Calculated properties

PBE0 run on Sr2YNbO6 [P21/c] finished: electronic contribution to the dielectric constant = 3.98